First-principles data

Formula; Space group; System; Functional; Result; measured
Cs2GeCl2At2; #139; -; GGA-PBEsol; frequency of the lowest Γ-point optical mode (negative values denote imaginary frequencies) -121.4 cm⁻¹; -
RuCuCo2Al4; I4/mmm; -; PET-OMat-S (machine-learned potential); "polycrystalline shear modulus in the Voigt-Reuss-Hill approximation 88.26 GPa; Young's modulus E in the Hill approximation 224.7 GPa; elastic modulus C11 283.2 GPa; elastic modulus C12 82.21 GPa; elastic modulus C13 136.9 GPa; elastic modulus C33 207.9 GPa"; -
Ni3Se2; #63; -; GGA-PBEsol; "unit-cell parameter a 3.413 angstrom; lattice constant b 11.31 angstrom; length of lattice vector c 6.957 angstrom; D_calc 8.261 g cm⁻³; nearest-neighbor distance averaged over all atoms 2.376 angstrom"; Ni3Se2 (rhombohedral, R32): density = 7.287 g/cm³ (X-ray density)
Nb2VN3; #155; +2.4% strain applied along the [1-100] axis; GGA-PBEsol; mean atomic volume 10 A^3/atom; -
Fe4PtPd; #216; -1% strain applied along the [001] axis; BEEF-vdW; net magnetic moment μ 1.7 μB per atom; -
SnTe2; #205; (111) plane strained biaxially by -1.5%; r2SCAN+SOC; calculated energy gap 0.0 eV; -
Ba2Pt6Si; #12; fixed Ca2Pt6Si cell; HISS; electronic density of states near the Fermi level (within about 0.2 eV) 0.197 states/eV per atom; -
ordered Ag2HgSnSe0.5S1.5Te2; #8; pressure: 2 GPa; GGA-PBEsol; mean atomic volume 27 A^3/atom; -